Calculated properties

At the PBEsol+DMFT level, a neutral missing Zr atom (13-fold site) in Zr6CoAs2 (space group P31m) (27-atom simulation cell) shows a largest local d moment surviving at long times in the paramagnet of 0.139 μB and a highest instantaneous on-site magnetic moment of the d electrons of 1.469 μB.